hydroxylated α-Al2O3(0001) (15.3 bridging OH/nm²), C atom (bonded to H and 2 C; one of 3 alike) of intact adsorbed In(acac)3, coverage 0.73 per nm² / r2SCAN ΔSCF on r2SCAN+rVV10 geometries (remark: not checked against measurements) / core-level C 1s binding-energy shift (relative to C bonded to H and 2 C in gaseous In(acac)3) -0.76 eV / initial-state part of the C 1s shift (relative to C bonded to H and 2 C in gaseous In(acac)3) 0.04 eV / final-state (screening) part of the C 1s shift (relative to C bonded to H and 2 C in gaseous In(acac)3) -0.80 eV
third transition state in the aqueous cleavage of the Si-O bond of Si(OH)3-OH by water, 6 further explicit waters, in pure water, associative path; at this point: Si-O breaks / ωB97M-V/SMD//B3LYP-D4 / WBI of the Si–O bond to the leaving group 0.27 / IAO atomic charge at the Si centre 1.89 e / q_IAO(leaving O) -0.74 e
NH3 on ethylbenzene-modified Mo(321) (1.2 ethylbenzene molecules nm⁻²), 1.67 nm² cell, PhEt: ethylbenzene / r2SCAN+rVV10//rev-vdW-DF2 (remark: the same calculation in rev-vdW-DF2 missed its lab check on clean surfaces; the clean surface's cell may differ in width) / change in adsorption energy relative to the clean surface (positive = weaker binding) 0.20 eV
amorphous In-Zn mixed oxide with a molar In-to-Zn ratio of 1:2, O atom (bonded to 4 In at 2.13 to 2.27 Å), defect-free, quenched sample 3 / LAK on r2SCAN geometries (remark: such values missed their lab check; a learned potential made the glass) / C_Q(¹⁷O) 1.63 MHz